- ordered Ba0.5Sr0.5FeO3 (space group P4/mmm), +6.75% shear strain between [001] and [100]: HSE06 magnetic moment per atom 0.8 μB per atom
- V-Rh-Au-Zn compound VRhAuZn (space group I-4m2): BEEF-vdW magnetic moment per atom 0.3 μB per atom
- CaMn2Sb2 (calcium manganese antimonide) (space group P-3m1), +2% biaxial strain in the (0001) plane: LDA (remark: not the ground state) magnetic moment per atom 1.5 μB per atom
- MnRh2In (space group P4/mmm): r2SCAN+SOC magnetic moment per atom 1.2 μB per atom
- Gd6CoTe2 (gadolinium cobalt telluride) (space group P-62m), -2% uniaxial strain along [0001]: HSE06 (remark: doubtful) magnetic moment per atom 5.2 μB per atom
- MnAgIn2Te4 (manganese silver indium telluride) (space group I-42m): LDA magnetic moment per atom 0.5 μB per atom
- NiAlCl6 (nickel aluminum chloride) (space group C2/m), +1.5% biaxial strain in the (100) plane: rev-vdW-DF2 magnetic moment per atom 0.1 μB per atom
- Mn-Co-Al-Cd compound MnCo4Al2Cd (space group Pmmm), on the lattice of MnCo4Al2In: PBEsol magnetic moment per atom 0.5 μB per atom
- Pd-Pt-Ni compound Pd3PtNi6 (space group Cm), Cm order with 41% unlike pairs: PBEsol magnetic moment per atom 0.5 μB per atom
- HoNi3B2 (holmium nickel boride) (space group P6/mmm): PBEsol (remark: not the ground state) magnetic moment per atom 0.6 μB per atom
- CoPtCu2Al4 (space group P4mm): PBEsol+SOC magnetic moment per atom 0.1 μB per atom
- TiAlO3 (titanium aluminum oxide) (space group R-3), +1.5% biaxial strain in the (0001) plane, other dimensions held: mBEEF magnetic moment per atom 0.2 μB per atom
- Fe-Pt-Zn compound Fe2Pt5Zn (space group I4/mmm), spins alternating (001) planes: r2SCAN magnetic moment per atom 0.0 μB per atom
- Sr3MnFeO7 (space group I4mm): PBEsol magnetic moment per atom 0.5 μB per atom
- Ni7Ge (nickel germanide) (space group Pmm2): r2SCAN magnetic moment per atom 0.4 μB per atom
- WMnAs (tungsten manganese arsenide) (space group P4/nmm): vdW-DF2 (remark: not the ground state) magnetic moment per atom 0.8 μB per atom
- SrCrF6 (space group R-3m): optB88-vdW+U magnetic moment per atom 0.2 μB per atom
- Ge2MnTe4 (space group R-3m), +1.5% biaxial strain in the (0001) plane: rev-vdW-DF2 magnetic moment per atom 0.5 μB per atom
- CrSi2 (chromium silicide) (space group P4/mmm): MVS (remark: not the ground state) magnetic moment per atom 0.6 μB per atom
- Cd1 Mn1 Nb1 O6 Zn1 (space group P1), spins ferromagnetic: r2SCAN magnetic moment per atom 0.4 μB per atom
- Pb2RuTaO6 (space group P4/mmm), at 15 GPa: r2SCAN+SOC magnetic moment per atom 0.1 μB per atom
- Fe-Mn compound Fe5Mn3 (space group I4/mmm): LDA magnetic moment per atom 1.6 μB per atom
- NbCo4Ag5 (space group P4/mmm): PBEsol magnetic moment per atom 0.7 μB per atom
- Co-Sn compound Co7Sn (space group Fm-3m): r2SCAN magnetic moment per atom 1.5 μB per atom